Computed values

compound  system  method  remark  ΔE_elec of the product complex vs. separated reactants [kJ mol⁻¹]
the aqueous cleavage of the Ti-N bond of Ti(OH)3-NHTi(OH)3 (a cluster model of the oxidised surface of a nitride of Ti) by two HF  3 further explicit waters, etchant at 1 mol/L, its parts already together, a path on which the metal first binds the new group  ωB97M-V/SMD//B3LYP-D4  this method missed its lab check; includes the metal's uptake of water; the metal may hold too few waters; forms with a further bridge, which can be much lower, were left out  -256.3
the aqueous cleavage of the Si-O bond of Si(OSiH3)(OH)2-OSiH3 (a cluster model of SiO2) by H3PO4  6 further explicit waters, etchant at 1 mol/L, associative path  ωB97M-V/SMD//B3LYP-D4  this method missed its lab check  -47.9
Ge–Ge bond cleavage by water in the Ge cluster model Ge(OH)2F-GeH3 in the aqueous phase  associative pathway in pure water, 3 extra explicit H2O  ωB97M-V/SMD//B3LYP-D4  this method missed its lab check; a structure keeps a stray imaginary mode  -15.5
OH⁻ etching of the Si-H bond of the SiH2(CH3)-H cluster (model for H-rich SiC or SiCO) in water  plus 3 explicit H2O, etchant conc. 1 M, proceeding associatively  ωB97M-V/SMD//B3LYP-D4  this method missed its lab check  -96.5
attack of water on silicon (modeled by the Si(SiH3)2(OH)-H cluster), aided by H3PO4(aq), with rupture of the Si–H bond  plus 3 explicit H2O, etchant conc. 1 M, proceeding associatively  ωB97M-V/SMD//B3LYP-D4  this method missed its lab check  -86.9
the aqueous cleavage of the Si-Si bond of Si(OH)2-Si on an edge of a ten-atom cage cut from silicon and capped with H, as on a (100) face (a cluster model of silicon) by F⁻ with NH4⁺  3 further explicit waters, etchant at 1 mol/L, its parts already together, associative path  ωB97M-V/SMD//B3LYP-D4  this method missed its lab check  -131.6
aqueous cleavage of the Ge-O bond of Ge(GeH3)3-OH (a cluster model of germanium) by F⁻  plus 3 explicit H2O, etchant conc. 1 M, proceeding associatively  ωB97M-V/SMD//B3LYP-D4  this method missed its lab check  12.5